crystal & symmetry & functional & bulk modulus [GPa] & lab value \\
\hline
Au2 Ge2 La1 Sr1 & Imm2, No. 44 & DFT (r2SCAN) & 71 & - \\
La2PtAu & P21/m & DFT (r2SCAN) & 78 & - \\
Er1 H2 K3 O10 Si3 & Pnma, No. 62 & DFT (r2SCAN) & 56 & - \\
Ag1 Ga1 Mg4 & C2/m, No. 12 & DFT (r2SCAN) & 51 & - \\
P1 S2 & C2, No. 5 & r2SCAN+rVV10 & 20 & - \\
C6H8CaN2O8S2 & P-1, No. 2 & r2SCAN+rVV10 & 29 & - \\
Al2 C1 O1 Sc6 & Fm-3m, No. 225 & DFT (r2SCAN) & 107 & - \\
Ag3 Al2 Ga1 & Pmmn, No. 59 & DFT (r2SCAN) & 97 & - \\
Ga5 Hf1 Zn2 & C2/m, No. 12 & DFT (r2SCAN) & 81 & - \\
Cu1 S4 Sb1 Sn1 & Imma, No. 74 & DFT (r2SCAN) & 71 & - \\
Ag1 Hf4 In1 & Cmmm, No. 65 & DFT (r2SCAN) & 105 & - \\
antiperovskite Ce3AlN & - & DFT (r2SCAN) & 47 & - \\
Fe1 Ga3 Ru4 & I4/mmm, No. 139 & DFT (r2SCAN) & 231 & - \\
Bi1 Mg1 Pd2 & Fm-3m, No. 225 & DFT (r2SCAN) & 104 & - \\
ruarsite (RuAsS) & P21/c & DFT (r2SCAN) & 166 & - \\
NaAlI4 & Pnma & r2SCAN+rVV10 & 11 & - \\
Cr1 Fe1 Ge2 & P2_1, No. 4 & DFT (r2SCAN) & 148 & - \\
palladium dioxide (PdO2) & Pnnm, No. 58 & DFT (r2SCAN) & 208 & - \\
Al1 K1 O8 Si3 & P-1, No. 2 & DFT (r2SCAN) & 64 & bulk modulus = 55 GPa (microcline, ultrasonic) \\
Nb2 S9 & P-1, No. 2 & r2SCAN+rVV10 & 22 & - \\
Ag2 Ge1 Li1 & Fm-3m, No. 225 & DFT (r2SCAN) & 76 & - \\
Al1 Sc1 Y1 & Cmcm, No. 63 & DFT (r2SCAN) & 63 & - \\
Au3 C6 K1 N6 Ni1 & P312, No. 149 & DFT (r2SCAN) & 37 & - \\
Cl2 O3 Rb1 Se1 Y1 & P-1, No. 2 & DFT (r2SCAN) & 28 & - \\
As4 Ni2 Rh2 Ti3 & Pm, No. 6 & DFT (r2SCAN) & 158 & - \\
Ir1 Zn4 & C2/c, No. 15 & DFT (r2SCAN) & 138 & - \\
Sc3Co2Ni & P4/mmm & DFT (r2SCAN) & 106 & - \\
Y4Mg5Ag & C2/m & DFT (r2SCAN) & 46 & - \\
Mg4 N4 Sn1 & P-1, No. 2 & DFT (r2SCAN) & 119 & - \\
Co1 Gd1 Si1 & P4/nmm, No. 129 & DFT (r2SCAN) & 92 & - \\
Mn4 Nb1 Sn1 & F-43m, No. 216 & DFT (r2SCAN) & 88 & - \\
melilite-type K2CoV2O7 & - & r2SCAN+U & 42 & - \\